## rhombohedral Ni4Au in R-3m, at 4 gigapascals
EAM (force field) results
remark: without LO-TO splitting
top optical phonon: 304 cm⁻¹

## orthorhombic TiMo2 in Cmmm
PET-OMAD-S (machine-learned potential) results
remark: without LO-TO splitting
top optical phonon: 283 cm⁻¹

## orthorhombic MgHg2Te3 in Imm2, at 6 gigapascals
GGA-PBEsol results
remark: without LO-TO splitting
top optical phonon: 307 cm⁻¹

## rhombohedral SrNiAuCd in R3m
r²SCAN results
remark: without LO-TO splitting
top optical phonon: 190 cm⁻¹

## SrNiSnGe2 in I4mm
MACE-MPA-0 (machine-learned potential) results
remark: without LO-TO splitting
top optical phonon: 213 cm⁻¹

## cubic ordered Cd0.75Zn0.25O in P-43m
vdW-DF3-opt1 results
remark: without LO-TO splitting
top optical phonon: 494 cm⁻¹

## monoclinic RhTeS2 in C2/m, under biaxial strain of +1.6% in the (001) plane
r²SCAN results
remark: without LO-TO splitting
top optical phonon: 355 cm⁻¹

## orthorhombic Ga5AlN6 in Cmmm, under biaxial strain of +1% in the (001) plane
r²SCAN results
remark: without LO-TO splitting
top optical phonon: 640 cm⁻¹

## rhombohedral Ca3Zn3BiAs2H3 in R3, in the unit cell of Ca3Zn3BiSb2H3
r²SCAN results
remark: without LO-TO splitting
top optical phonon: 1326 cm⁻¹

## Zr3VCN in Imm2
GGA-PBEsol results
remark: without LO-TO splitting
top optical phonon: 696 cm⁻¹

## alpha-ZnP2 in P43212, -2.25% uniaxial strain along [001]
r²SCAN results
remark: without LO-TO splitting
top optical phonon: 486 cm⁻¹

## CaVZnF6 in P312, +3.6% biaxial strain in the (0001) plane, other dimensions held
GGA-PBEsol results
remark: without LO-TO splitting
top optical phonon: 396 cm⁻¹